DFT results

hafnium zirconate in Pc, #7, nitrogen atom occupying an oxygen lattice site paired with an yttrium atom occupying a zirconium lattice site, polar orthorhombic phase, Hf and Zr in alternate (001) planes, charge +1, spin 1/2, on the O site with 2 Hf and 1 Zr at a mean 2.11 Å, about C1 symmetry, nucleus: Hf with 6 O at 2.07 to 2.29 Å and 1 N at 2.23 Å, 2.23 Å from the atom with the most spin; HSE06 (remark: the isotropic part lacks core polarization); isotropic ¹⁷⁷Hf hyperfine coupling a 6.98 MHz; axial ¹⁷⁷Hf hyperfine coupling b (A∥ = a + 2b) 4.00 MHz
o-hafnium(IV) oxide in Pca2_1, #29, fluorine atom occupying an oxygen lattice site paired with a scandium atom occupying a hafnium lattice site, charge +1, spin 1/2, on the O site with 3 Hf at a mean 2.10 Å, about C1 symmetry, nucleus: Hf with 7 O at 2.03 to 2.24 Å, 2.24 Å from the atom with the most spin; r2SCAN on HSE06 geometries (remark: a lower, rearranged state exists; the electron may be partly the host's own; the isotropic part lacks core polarization); isotropic ¹⁷⁷Hf hyperfine coupling a -15.2 MHz; axial ¹⁷⁷Hf hyperfine coupling b (A∥ = a + 2b) -0.55 MHz